DFT results

| formula | space group | case | theory | remark | result |
|---|---|---|---|---|---|
| Ca3EuBr8 | R-3m | - | r2SCAN+rVV10 | - | largest phonon frequency in the Brillouin zone 247 cm⁻¹; phonon band center 116 cm⁻¹; T_D derived from the average phonon frequency 223 K; width of the widest forbidden frequency range between phonon bands 0 cm⁻¹; zero-point energy 21.6 meV per atom; isochoric specific heat capacity (298 K) 0.318 J/g·K |
| C14H10CdN6S2 | P-1 | hole transport | r2SCAN + spin-orbit coupling | - | maximum power factor divided by relaxation time at 300 K 7.6 ×10¹⁰ W/(m K² s); maximum power factor divided by relaxation time at 600 K 11 ×10¹⁰ W/(m K² s); maximum power factor divided by relaxation time at 900 K 13 ×10¹⁰ W/(m K² s) |
| wurtz-kesterite Li2ZnSnS4 | - | - | r²SCAN | - | Raman shift of the strongest line 339 cm⁻¹; Raman peak area percent (strongest line) 15; Raman efficiency of the strongest peak 310 ×10⁻⁹ per cm per sr; Raman efficiency summed over all modes 2100 ×10⁻⁹ per cm per sr; average electronic permittivity ε_el 4.64 |
| BaYAuSe3 | Cmcm | - | r2SCAN + spin-orbit coupling | - | ratio of a-axis electrical conductivity to relaxation time at 900 K without doping 0.0010 ×10¹⁸ per Ω m s; b-axis electrical conductivity per relaxation time σ/τ of the undoped material at 900 K 0.00027 ×10¹⁸ per Ω m s; σ_cc/τ at zero doping and T = 900 K 0.00041 ×10¹⁸ per Ω m s |
| Sr2FeAl3O8 | P21 | - | r2SCAN+U and HSE06 | signs depend on the cell's orientation | piezoelectric modulus e14 -0.09 C/m2; piezoelectric modulus e16 -0.06 C/m2; piezoelectric modulus e21 -0.15 C/m2; piezoelectric modulus e22 -1.01 C/m2; piezoelectric modulus e23 -0.25 C/m2; piezoelectric modulus e25 -0.09 C/m2 |
| WNiP2 | P63/mmc | - | PBEsol + spin-orbit coupling | - | resistivity ρ_a at T = 300 K 24 μΩ·cm; c-axis resistivity at 300 K 23 μΩ·cm |
| MgZnSe2 | P-4m2 | - | r²SCAN | - | lattice dilation term of the bandgap temperature coefficient at 300 K -0.09 meV/K; thermal-expansion term of the zero-point band-gap renormalisation -20 meV; thermal expansion (TE) correction to the static-lattice bandgap at 300 K -29 meV |
| ZnGa2GeN4 | I-42m | - | r²SCAN | - | maximum e_33 over all directions 0.43 C/m2; max. longitudinal piezo coefficient d 1.4 pC/N; maximum piezoelectric strain constant in shear 2.4 pC/N; absolute value of the hydrostatic piezoelectric charge coefficient 0.0 pC/N; largest longitudinal piezoelectric voltage constant 15.5 mV m/N; largest electromechanical coupling k_t² 0.5 % |